Simulation summary

compound, functional, C-H distance in the transition state (breaking bond) [Å], magnitude of the transition state's imaginary frequency (rigid slab) [cm-1], net Bader charge on the adsorbate in the transition state [e], zero-point correction to the forward barrier [eV]
CH3CH2CH(ads) → CH3CH2C(ads) + H(ads) on the Ir(100) surface, rev-vdW-DF2, 1.36, 176, -0.21, -0.14